Calculations on the cadmium bismuth selenide Cd7BiSe8 in P-4m2, #115 (large pair separation) with LDA (remark: doubtful: it includes the strain energy of another functional's geometry) yield a binding energy Eb of the defect pair (negative for attraction) of 0.090 eV.

Calculations on the lutetium indium arsenide LuIn8As9 in Cm, #8 (middle dopant pair) with r2SCAN yield a binding energy Eb of the defect pair (negative for attraction) of -0.022 eV.

Calculations on the chromium lithium silicide Cr9Li2Si16 in P1, #1 (closely spaced impurity pair) with SevenNet-l3i5+D3(BJ) (machine-learned potential) yield a binding energy Eb of the defect pair (negative for attraction) of 0.346 eV.

Calculations on Fe8NiGa3 intermetallic in C2, #5 (large pair separation) with HSE06 (remark: doubtful: it includes the strain energy of another functional's geometry) yield a binding energy Eb of the defect pair (negative for attraction) of 0.011 eV.

With r2SCAN+rVV10, we obtain for the indium iron selenide In7FeSe8 in Pm, #6 (middle dopant pair) (remark: doubtful: it includes the strain energy of another functional's geometry) a binding energy Eb of the defect pair (negative for attraction) of 0.013 eV.

Calculations on Ag7HgAl4 intermetallic in P1, #1 (closely spaced impurity pair) with rev-vdW-DF2 (remark: doubtful: it includes the strain energy of another functional's geometry) yield a binding energy Eb of the defect pair (negative for attraction) of 0.139 eV.

With MACE-MPA-0 (machine-learned potential), we obtain for Nb6CS7 in P1, #1 (middle dopant pair) a binding energy Eb of the defect pair (negative for attraction) of -0.010 eV.

With LDA, we obtain for CdIn7P4As3Sb in P1 (middle pair) (remark: doubtful: it includes the strain energy of another functional's geometry) a binding energy Eb of the defect pair (negative for attraction) of 0.054 eV.

Calculations on Bi6As2SbS11 in Cm, #8 (middle dopant pair) with PBEsol (remark: doubtful: the reference from which the result counts may be unsound) yield a binding energy Eb of the defect pair (negative for attraction) of -0.870 eV.

Calculations on In5Cu10B5Se18Br2 in P1, #1 (middle dopant pair) with r2SCAN yield a binding energy Eb of the defect pair (negative for attraction) of -0.722 eV.

Calculations on Ti16Cu2Ag9 intermetallic in C2/m, #12 (large pair separation) with MACE-MPA-0 (machine-learned potential) yield a binding energy Eb of the defect pair (negative for attraction) of -0.038 eV.

With r2SCAN+SOC, we obtain for Nb7ReRh8 intermetallic in C2/m, #12 (large pair separation) (remark: doubtful: it includes the strain energy of another functional's geometry) a binding energy Eb of the defect pair (negative for attraction) of 0.295 eV.